Simulation summary

Formula, Symmetry, Theory, Result
Hf6Sc2In, Immm, r2SCAN, mean distance from Hf to its 12 nearest neighbours 3.163 Å
Mg6HfZr2In3, C2/m, r2SCAN, mean distance from Hf to its 12 nearest neighbours 3.108 Å; mean distance from Zr to its 12 nearest neighbours 3.113 Å